Computed values

Q: What does MACE-MPA-0 (machine-learned potential) give for AlRhTi (P3m1)?
A: The enthalpy of formation is -0.5 eV atom⁻¹.

Q: What does DFT-PBE give for Cr2HfP12 (C2/c)?
A: The enthalpy of formation is -0.4 eV atom⁻¹.

Task: estimate the PBEsol+D3 result for SnO2 (P3_221).
Answer: enthalpy of formation -1.3 eV atom⁻¹
In the lab, SnO2 (cassiterite, P42/mnm) shows a formation enthalpy of -580.8 kJ/mol (298 K).

Q: What does DFT-PBEsol give for Heusler-type Mn3Si (remark: doubtful)?
A: The enthalpy of formation is -0.4 eV atom⁻¹.
In experiments on Mn3Si (Fm-3m), the formation enthalpy is -103 kJ/mol (298 K).

Q: What does rev-vdW-DF2 give for Sn5MgS6 (P4mm)?
A: The enthalpy of formation is -0.6 eV atom⁻¹.

Q: What does revPBE give for GaAl2N3 (P3m1) (remark: doubtful: it includes the strain energy of another functional's geometry)?
A: The enthalpy of formation is -0.9 eV atom⁻¹.

Q: What does DFT-PBEsol give for Ga7P4As3 (R3)?
A: The enthalpy of formation is -0.4 eV atom⁻¹.

Q: What does DFT-r2SCAN give for Ni3Co3Fe2 (P4mm)?
A: The enthalpy of formation is -0.1 eV atom⁻¹.